La-doped antipolar orthorhombic Pbca ZrO2 with 12.5% La on the cation sites and 3.12% charge-compensating O vacancies on the O sites, polar-phase (001) in-plane lattice, ε_∥ = -2%, this phase in its lowest-energy epitaxial orientation, single quasirandom Zr28La4O62 supercell / HSE06 on r2SCAN+rVV10 geometries (remark: not checked against measurements) / energy relative to the monoclinic film -17.8 meV per formula unit
P42/nmc-phase ZrO2 whose cation sites are 12.5% Ga and whose O sites are 3.12% vacant, the vacancies compensating the dopant, polar-phase (001) in-plane lattice, ε_∥ = -2%, this phase in its lowest-energy epitaxial orientation, single quasirandom Zr28Ga4O62 supercell / r2SCAN+rVV10 (remark: this method missed its lab check; the tetragonal cell is distorted, and is tetragonal only on average) / energy relative to the monoclinic film -10.7 meV per formula unit